Calculated properties

We ran HSE06 hybrid DFT on Hf replacing Mg (Hf_{Mg}) in MgSe₂Zn (space group P4̄m2) (alloy with an ordered atomic arrangement) and found that its shortest Hf–Se bond length, q = +2 is 2.53 Å, its Δr(Hf) from the lattice site, q = +2 is 0.01 Å, its shortest Hf–Se bond length, q = +1 is 2.58 Å, its Δr(Hf) from the lattice site, q = +1 is 0.01 Å, its shortest Hf–Se bond length, q = 0 is 2.53 Å and its Δr(Hf) from the lattice site, q = 0 is 0.39 Å.
When Hf replacing Mg (Hf_{Mg}) in MgSe₄Zn₃ (space group P4̄3m) (alloy with an ordered atomic arrangement) is calculated with r2SCAN meta-GGA, the shortest Hf–Se bond length, q = +2 is 2.54 Å, the Δr(Hf) from the lattice site, q = +2 is 0.01 Å, the shortest Hf–Se bond length, q = +1 is 2.57 Å and the Δr(Hf) from the lattice site, q = +1 is 0.00 Å.